First-principles data

Formula & Symmetry & System & Theory & Remark & Result \\
\hline
K3Rb3TeS2Se3 & R3, rhombohedral & +1.5% uniaxial deformation along [1-100] & HSE06 hybrid DFT & - & V/N 38 Å3/atom \\
ScNi2Al & P4/mmm & - & PET-OMat-S (machine-learned potential) & - & G_VRH 45.36 GPa; VRH Young's modulus 121.4 GPa; stiffness matrix element C11 146.8 GPa; stiffness matrix element C12 106.3 GPa; stiffness matrix element C13 113.8 GPa; stiffness matrix element C33 175.3 GPa \\
CaScS2 & P4/mmm & on the lattice of CaYS2 & DFT-LDA & - & DOS near EF (about ±0.2 eV) 0.427 states/eV per atom; Fermi velocity averaged over the Fermi surface 5.337 10⁵ m/s \\
Co2AlSi2 (cobalt aluminum silicide) & P-3m1, trigonal & - & DFT (PBEsol) & - & V/N 12 Å3/atom \\
CsNbCl6 (cesium niobium chloride) & R-3, rhombohedral & - & r2SCAN meta-GGA & without LO-TO splitting & highest Γ-point phonon frequency 361 1/cm \\
MgSe2 & Pnnm & - & DFT-LDA & - & V/N 22 Å3/atom \\
Cu2InGaS4 (copper indium gallium sulfide) & I-4, tetragonal & +1.5% uniaxial deformation along [110] & r2SCAN meta-GGA & - & V/N 20 Å3/atom \\
TaAu5 & P4/mmm & - & HSE06 hybrid DFT & - & stiffness matrix element C33 199.0 GPa; stiffness matrix element C44 59.04 GPa; isotropic Poisson ratio (VRH) 0.379; longitudinal wave velocity of the polycrystalline aggregate 3.464 km/s; polycrystalline transverse sound velocity 1.530 km/s; θD from elastic constants 198.1 K \\